Task: estimate the RPBE result for the Σ5 (001) twist grain boundary in CsCl-type RhAl (remark: not checked against measurements).
Answer: excess energy of the grain boundary per unit area 1.400 J/m²

Q: What does RPBE give for the Σ11 (995)/(-3 -3 13)[1-10] asymmetric tilt grain boundary in fcc Al (remark: the same calculation in r2SCAN missed its lab check; a lower structure may exist)?
A: The excess energy of the grain boundary per unit area is 0.384 J/m².

Task: estimate the r2SCAN result for the Σ61 (650)[001] symmetric tilt grain boundary in fcc Rh (remark: this method missed its lab check; a lower structure may exist; may depend on the cell's size).
Answer: excess energy of the grain boundary per unit area 1.099 J/m² and area-normalized excess volume 0.20 Å

Q: What does PBEsol give for the Σ43 (335)[1-10] symmetric tilt grain boundary in diamond-cubic Si (remark: not checked against measurements; may depend on the cell's size)?
A: The excess energy of the grain boundary per unit area is 0.322 J/m².

Task: estimate the RPBE result for the (301) symmetric tilt boundary about the [010] axis in β-phase Sn (remark: the same calculation in r2SCAN missed its lab check; may depend on the cell's size; sensitive to the k-points).
Answer: excess energy of the grain boundary per unit area 0.061 J/m²

Task: estimate the r2SCAN result for the Σ83 (735)[11-2] symmetric tilt grain boundary in fcc Au (remark: this method missed its lab check).
Answer: excess energy of the grain boundary per unit area 0.378 J/m² and area-normalized excess volume 0.35 Å

Q: What does r2SCAN give for the Σ29 (423)[11-2] symmetric tilt grain boundary in bcc W (remark: this method missed its lab check)?
A: The excess energy of the grain boundary per unit area is 2.698 J/m² and the BFV (boundary free volume per unit area) is 0.27 Å.

Q: What does PBEsol give for the Σ11 (113)[1-10] symmetric tilt grain boundary in CsCl-type RuAl (remark: not checked against measurements)?
A: The excess energy of the grain boundary per unit area is 1.706 J/m².

Task: estimate the r2SCAN result for the (312) twin plane boundary in C11b-phase MoSi₂ (remark: not checked against measurements).
Answer: excess energy of the grain boundary per unit area 2.156 J/m² and area-normalized excess volume 0.33 Å

Task: estimate the RPBE result for the asymmetric 70° (1̄ 4̄ 5 14)/(3 2̄ 1̄ 0) grain boundary in hcp Zn (remark: not checked against measurements; a lower structure may exist; may depend on the cell's size).
Answer: excess energy of the grain boundary per unit area 0.24 J/m²

Task: estimate the r2SCAN result for the asymmetric (1 0 1)/(1 1 2̄) GB (θ = 90°) in RhSi with the MnP structure (remark: not checked against measurements).
Answer: excess energy of the grain boundary per unit area 0.91 J/m²

Q: What does r2SCAN give for the Σ7 (312) twin boundary in B20 CoSi (remark: not checked against measurements)?
A: The excess energy of the grain boundary per unit area is 1.259 J/m² and the area-normalized excess volume is 0.17 Å.

Task: estimate the r2SCAN result for the Σ99 (771)[1-10] symmetric tilt grain boundary in fcc Ag (remark: this method missed its lab check; a lower structure may exist; may depend on the cell's size).
Answer: excess energy of the grain boundary per unit area 0.358 J/m² and area-normalized excess volume 0.12 Å

Task: estimate the r2SCAN result for the [12̄10] symmetric tilt grain boundary with boundary plane (202̄3) in hcp Zr (remark: this method missed its lab check).
Answer: excess energy of the grain boundary per unit area 0.572 J/m² and area-normalized excess volume 0.04 Å

Q: What does PBEsol give for the twin boundary on (303̄2) in WC-type MoP (remark: not checked against measurements)?
A: The excess energy of the grain boundary per unit area is 1.715 J/m².

Task: estimate the r2SCAN result for the Σ25 (710)[001] symmetric tilt grain boundary in fcc Cu (remark: this method missed its lab check; a lower structure may exist).
Answer: excess energy of the grain boundary per unit area 0.835 J/m² and area-normalized excess volume 0.14 Å

Q: What does RPBE give for (112̄1)[11̄00] STGB in hcp Hf (remark: the same calculation in r2SCAN missed its lab check)?
A: The excess energy of the grain boundary per unit area is 0.380 J/m².

Q: What does r2SCAN give for the Σ3 (110) twist grain boundary in fcc Ir (remark: this method missed its lab check)?
A: The excess energy of the grain boundary per unit area is 1.29 J/m² and the area-normalized excess volume is 0.35 Å.

Task: estimate the r2SCAN result for the Σ19 (116)[1-10] symmetric tilt grain boundary in bcc Mo (remark: this method missed its lab check).
Answer: excess energy of the grain boundary per unit area 2.155 J/m² and area-normalized excess volume 0.30 Å

Q: What does r2SCAN give for the Σ83 (992)[1-10] symmetric tilt grain boundary in bcc Ta (remark: this method missed its lab check; may depend on the cell's size)?
A: The excess energy of the grain boundary per unit area is 1.218 J/m² and the area-normalized excess volume is 0.10 Å.

Task: estimate the r2SCAN result for the asymmetric (2 1̄ 3̄)/(3̄ 1 1̄6) GB (θ = 82°) in Ru₂Al₃ with the Os₂Al₃ structure (remark: not checked against measurements).
Answer: excess energy of the grain boundary per unit area 1.72 J/m²

Q: What does PBEsol give for the asymmetric 24.7° tilt grain boundary about [110], (-6 6 5)/(-7 7 1) in CsCl-type NiAl (remark: not checked against measurements; a lower structure may exist)?
A: The excess energy of the grain boundary per unit area is 1.27 J/m².

Task: estimate the RPBE result for the Σ29 (520)[001] symmetric tilt grain boundary in CsCl-type IrAl (remark: not checked against measurements).
Answer: excess energy of the grain boundary per unit area 1.279 J/m²

Q: What does PBEsol give for the (107)[010] symmetric tilt grain boundary in C11b WSi2 (remark: not checked against measurements)?
A: The excess energy of the grain boundary per unit area is 2.290 J/m².

Task: estimate the RPBE result for (224̄3)[11̄00] STGB in hcp Ti (remark: the same calculation in r2SCAN missed its lab check; the boundary is a wide layer).
Answer: excess energy of the grain boundary per unit area 0.643 J/m²

Task: estimate the PBEsol result for the Σ3 (441)/(225)[1-10] asymmetric tilt grain boundary in rock-salt TiN (remark: not checked against measurements).
Answer: excess energy of the grain boundary per unit area 1.553 J/m²

Task: estimate the r2SCAN result for the asymmetric 92° grain boundary (1 1 1)/(-1 5 -4) in C49 ZrSi2 (remark: not checked against measurements; a lower structure may exist).
Answer: excess energy of the grain boundary per unit area 1.25 J/m²

Q: What does r2SCAN give for the asymmetric 88° grain boundary (-3 -4 1)/(1 2 -1) in FeB-type TiSi (remark: not checked against measurements)?
A: The excess energy of the grain boundary per unit area is 1.35 J/m².

Task: estimate the PBEsol result for the (33-61) twin boundary in WC-type TaN (remark: not checked against measurements).
Answer: excess energy of the grain boundary per unit area 2.935 J/m²

Q: What does RPBE give for the asymmetric 61.9° grain boundary (1 -5 5)/(-7 -1 1) (Σ17) in L12 Al3Sc (remark: not checked against measurements; may depend on the cell's size)?
A: The excess energy of the grain boundary per unit area is 0.69 J/m².

Q: What does r2SCAN give for the asymmetric 52.2° grain boundary (3 -4 0)/(2 -11 10) (Σ75) in fluorite CoSi2 (remark: not checked against measurements)?
A: The excess energy of the grain boundary per unit area is 1.4 J/m².

Task: estimate the r2SCAN result for the (21-33) twin boundary in AlB2-type TiB2 (remark: not checked against measurements).
Answer: excess energy of the grain boundary per unit area 3.642 J/m² and BFV (boundary free volume per unit area) 0.50 Å